Simulation summary

PET-OMAD-S (machine-learned potential) run on Zr₂AlSi₂ in #15 finished: formation energy = -0.80 eV/atom
DFT (PBEsol) run on Ta₂Ru₅Co in #123 finished: density of states within about 0.4 eV of the Fermi level = 1.116 states/eV per atom
r2SCAN meta-GGA run on InGa₆Sb₇ in #1, neutral vacancy on the Sb sublattice (site 5 of 7), 28-atom cell, chemical potentials of the pure elements (remark: doubtful: a label or description may not fit the structure that was computed) finished: formation energy = 3.13 eV
SevenNet-l3i5+D3(BJ) (machine-learned potential) run on ZnCdGe₂O₆ in #146 finished: transverse speed of sound in a polycrystal = 3.579 km/s, elastic Debye temperature = 547.5 K
r2SCAN meta-GGA run on HfZr₃Sb₂P₂ in #156, S-on-P substitution (next to 3 Hf and 3 Zr), on 1 of 8 sublattice sites finished: density of states within about 0.4 eV of the Fermi level = 0.269 states/eV per atom
PET-MAD-S 1.6 (machine-learned potential) run on La5In3 in I4/mcm finished: formation energy = -0.55 eV/atom
SevenNet-0 (machine-learned potential) run on Ba₃CaCo₂Na₂N₂ in #69 finished: elastic Debye temperature = 214.9 K
HSE06 hybrid DFT run on CaMg4La5 in P4/mmm, (110) surface, 8.3 Å film (remark: doubtful: it includes the strain energy of another functional's geometry) finished: surface energy = 0.77 J/m2
optB88-vdW run on Sc3Ni3Li2ZnAl3 in Imm2 finished: density of states within about 0.4 eV of the Fermi level = 0.617 states/eV per atom
r2SCAN+SOC run on (001) PtAg₂ surface in #10, 12.3-Å-thick slab finished: density of states within about 0.2 eV of the Fermi level = 0.410 states/eV per atom
rev-vdW-DF2 run on (100) BaAl₂Sn₂ surface in #129, 7.6-Å-thick slab (remark: doubtful: it includes the strain energy of another functional's geometry) finished: surface energy = 0.54 J/m2
HSE06 hybrid DFT run on Ba₂Pt₆SnGe in #12, neutral H in an interstitial position, 30-atom cell, chemical potentials of the pure elements (remark: doubtful: it includes the strain energy of another functional's geometry) finished: formation energy = 0.10 eV
MGGAC run on Ta5Mo4 in I4/mmm, (101) surface, 12.1 Å film finished: density of states within about 0.2 eV of the Fermi level = 0.785 states/eV per atom
r2SCAN meta-GGA run on CuGa₂AsTe₂ in #22 finished: volume = 25.7 Å³/atom
BEEF-vdW run on VCoGe in Pnma, (100) surface, 11.9 Å film finished: density of states within about 0.2 eV of the Fermi level = 0.720 states/eV per atom
DFT (PBEsol) run on (110) Zr₃In₂Al surface in #123, 8.7-Å-thick slab finished: density of states within about 0.2 eV of the Fermi level = 0.998 states/eV per atom